DFT results

Calculations on thallium copper fluoride (TlCuF5) (space group C2/c) with DFT-r2SCAN yield a net magnetic moment of 0.00 μB/atom.